## CH3O on the hfac-covered Rh(211) surface (1.7 hfac nm⁻²), 1.78 nm² cell, hfac: hexafluoroacetylacetonate
r²SCAN+rVV10//rev-vdW-DF2 results
remark: the same calculation in rev-vdW-DF2 missed its lab check on clean surfaces; the layer has a lower arrangement that the search missed; the search may have missed a lower arrangement of the layer; the slab's lower magnetic state isn't used
formation energy (gas-phase references: CH4, H2O, H2): 0.38 eV

## H_i near the interfaces of ZrO2 with a SiO2 interlayer on Si(001), 2.0 Å into the amorphous ZrO2 from interface 3, the second interface of SiO2 with ZrO2, bonded to 1 O at charge +1, bonded to 2 Zr at charge -1, Fermi level at the VBM of Si, against H2 molecules
HISS results
remark: one site in one model; not checked against measurements
E_form(q = +1): -0.30 eV

## OH adsorbed on (321)-oriented molybdenum after prior adsorption of 2.4 C₅H₅ groups per nm², A = 1.67 nm²
optB88-vdW//rev-vdW-DF2 results
remark: the same calculation in rev-vdW-DF2 missed its lab check on clean surfaces; the layer rearranges into a lower form than its reference
energy of formation from H2O(g) and H2(g): -1.68 eV

## WO(C6H6) adsorbed on W(110)
r²SCAN+rVV10//rev-vdW-DF2 results
remark: the same calculation in rev-vdW-DF2 missed its lab check; an adsorbate's ring lies on the surface, and has nearly left its metal
formation energy ΔEf with respect to solid tungsten and gaseous CH4, H2O and H2: 3.77 eV

## interstitial oxygen close to the interface of a-HfO2 on 1L WS2, 3.7 Å into the amorphous HfO2 from interface 2, bonded to 2 Hf at charge 0, bonded to 4 Hf at charge -2, Fermi level at the VBM of monolayer WS2, against O2 molecules
HSE06+D3(BJ) results
remark: one site in one model; the defect moves or rebonds away from this site; not checked against measurements
E_form(q = 0): 0.65 eV

## Al(N(CH3)2)F adsorbed on Al-terminated D023-ZrAl3(110)
rev-vdW-DF2 results
remark: this method missed its lab check
formation energy w.r.t. Al(s) + CH4(g) + NH3(g) + HF(g) + H2(g): -1.50 eV

## Ru(chd)(CO)2 adsorbed on Al/Ru-terminated RuAl(110), chd: 1,3-cyclohexadiene
rev-vdW-DF2 results
remark: this method missed its lab check
formation energy ΔEf with respect to solid ruthenium and gaseous CH4, H2O and H2: 7.06 eV

## O_i near the a-HfO2/a-Al2O3 interface, in a-Al2O3, 4.9 Å from interface 1, nearest neighbours 2 Al + 1 O (q = 0) and 3 Al (q = -2), EF at the top of the a-HfO2 valence band, vs. O2 molecules
r2SCAN meta-GGA results
remark: one site in one model; the defect moves or rebonds away from this site; not converged with the cell's size; its depth differs with its charge; not checked against measurements
E_form(q = -1): 2.36 eV
E_form(q = -2): 3.53 eV

## CCHCHCCCHCHC on Ir(100)
rev-vdW-DF2 results
remark: this method missed its lab check
energy of formation from CH4(g) and H2(g): 7.11 eV

## SiH2Cl adsorbed on Cl-precovered (9.2 nm⁻²) Si-terminated TaSi2(10-12), A = 1.53 nm²
r²SCAN+rVV10//rev-vdW-DF2 results
remark: the same calculation in rev-vdW-DF2 missed its lab check on clean surfaces; the surface itself rearranges; the layer rearranges into a higher form than its reference, and a lower one may exist; the layer has a lower arrangement that the search missed; may include a further rebuilding of the surface; the layer is metastable
formation energy (gas-phase references: SiH4, HCl, H2): -0.44 eV
adsorption energy difference from the bare surface (positive if weaker): 1.42 eV

## CH2C(CH2)NH2* on Al-terminated NiAl(100)
r²SCAN+rVV10//rev-vdW-DF2 results
remark: the same calculation in rev-vdW-DF2 missed its lab check
formation energy (gas-phase references: CH4, NH3, H2): 1.63 eV

## a Si vacancy near the interface of Si3N4 on Si(001), 3.8 Å into the Si from interface 1, at a site bonded to 4 Si, Fermi level at the VBM of Si, against Si
r2SCAN meta-GGA results
remark: one site in one model; not checked against measurements
E_form(q = +1): 3.08 eV

## CN adsorbed on the mixed aluminum/iridium-terminated (110) face of IrAl already carrying 15.6 aluminum adatoms per square nanometer, A = 1.02 nm²
r²SCAN+rVV10//rev-vdW-DF2 results
remark: the same calculation in rev-vdW-DF2 missed its lab check on clean surfaces; the surface itself rearranges
formation energy (gas-phase references: CH4, NH3, H2): 3.06 eV
adsorption energy difference from the bare surface (positive if weaker): 0.67 eV

## Ga vacancy near the pseudomorphic Al0.25Ga0.75N/GaN(0001) interface, 3.5 Å into the Al0.25Ga0.75N from interface 2, the N face, (000-1), of GaN against Al0.25Ga0.75N, at a site bonded to 4 N, Fermi level at the VBM of GaN, against α-Ga
HSE06 hybrid DFT results
remark: one site in one model; a broken-symmetry spin state; a hybrid's energy for a metal is a doubtful reference; not checked against measurements
E_form(q = +1): 7.23 eV

## Hf(CH3NCH2)(N(CH3)2)2Cp adsorbed on Si-terminated HfSi(210) (axes b < c < a)
RPBE//rev-vdW-DF2 results
remark: the same calculation in rev-vdW-DF2 missed its lab check
formation energy ΔEf with respect to solid hafnium and gaseous CH4, NH3 and H2: 12.28 eV

## Co(tmeda) adsorbed on Al/Co-terminated CoAl(110) precovered with 5.5 AlCl per nm², 0.91 nm² cell, tmeda: tetramethylethylenediamine
RPBE//rev-vdW-DF2 results
remark: the same calculation in rev-vdW-DF2 missed its lab check on clean surfaces; an adsorbed state may be short-lived
formation energy ΔEf with respect to solid cobalt and gaseous CH4, NH3 and H2: 7.92 eV

## SiF3(ads) on Si-terminated t-WSi2(112) (F precoverage = 9.6 nm⁻²), A = 1.24 nm²
r²SCAN+rVV10//rev-vdW-DF2 results
remark: the same calculation in rev-vdW-DF2 missed its lab check on clean surfaces; the surface itself rearranges; the layer rearranges into a higher form than its reference, and a lower one may exist; an adsorbed state may be short-lived; may include a further rebuilding of the surface
formation energy (gas-phase references: HF, SiH4, H2): -3.95 eV
adsorption energy difference from the bare surface (positive if weaker): 1.04 eV

## substitutional F at the O site in a-InGaZnO with In:Ga:Zn = 2:3:1, O site with d(O–Ga) = 1.91 Å, d(O–Zn) = 1.95, 1.98 Å and d(O–In) = 2.20 Å in the defect-free cell, εF at CBM, μ = ½E(F2) and ½E(O2)
DD-PBE0 results
remark: a learned potential made the glass; not checked against measurements; one site in one model; a lower form of another sort isn't counted
E_form, charge state +1: -0.01 eV

## near-interface N_O in an a-HfO2/a-In3GaZn2O8 stack, 0.5 Å into the amorphous HfO2 from interface 1, at a site bonded to 2 Hf + 1 In + 1 Zn, Fermi level at the VBM of amorphous In3GaZn2O8, against N2 molecules and O2 molecules
HSE06 hybrid DFT results
remark: one site in one model; not checked against measurements
E_form(q = 0): 5.22 eV
E_form(q = -1): 6.05 eV

## near-interfacial nitrogen vacancy in the Al2O3/Al0.25Ga0.75N(0001) system, 6.1 Å into the Al0.25Ga0.75N from interface 2, the N face, (000-1), of Al0.25Ga0.75N against Al2O3, at a site bonded to 4 Ga, Fermi level at the VBM of Al0.25Ga0.75N, against N2 molecules
HISS results
remark: one site in one model; not checked against measurements
E_form(q = +2): -0.86 eV
E_form(q = +1): 0.58 eV
E_form(q = 0): 4.66 eV
E_form(q = -1): 8.53 eV

## interstitial O2 molecule in a-GaZnO with Ga:Zn = 5:1, at a void-edge site hosting molecular O2 (S = 1) at q = 0, neither O coordinated to a metal, EF = EC, O2 gas reference
r2SCAN meta-GGA results
remark: a learned potential made the glass; not checked against measurements, and a related check on crystals missed; without dispersion; one site in one model
E_form, charge state 0: 0.66 eV
E_form, charge state -1: 0.07 eV

## Cl dopant at the O site of amorphous Ga-Zn-O with cation ratio Ga:Zn = 1:1, mean over sites, EF = Ec, versus ½Cl2 and ½O2
HSE06 hybrid DFT results
remark: a learned potential made the glass; not checked against measurements; some of its traps are shallow in r2SCAN, and may ionise in a larger cell
E_form, charge state -1: 2.57 eV

## CoCl adsorbed on I-precovered (6.3 nm⁻²) Si-terminated CoSi2(111), A = 1.12 nm²
rev-vdW-DF2 results
remark: this method missed its lab check on clean surfaces; the layer has a lower arrangement that the search missed
formation energy (reference species: Co(s), HCl(g), H2(g)): -0.92 eV
adsorption energy difference from the bare surface (positive if weaker): 0.25 eV

## CH2 adsorbed on Ru/Si-terminated CsCl-type RuSi(110) precovered with 8.2 CH3 per nm², A = 0.97 nm²
optB88-vdW//rev-vdW-DF2 results
remark: the same calculation in rev-vdW-DF2 missed its lab check on clean surfaces; the surface itself rearranges
energy of formation from CH4(g) and H2(g): 1.63 eV
adsorption energy difference from the bare surface (positive if weaker): 0.32 eV